compound, space group, method, remark, one-third of the trace of the high-frequency dielectric tensor, orientationally averaged refractive index in the long-wavelength limit
orthorhombic NaLi3S4 (sodium lithium sulfide), C222, PBEsol, -, 3.845, 1.961
monoclinic K2Cd2SSe2, C2/m, PBEsol, doubtful, 5.366, 2.317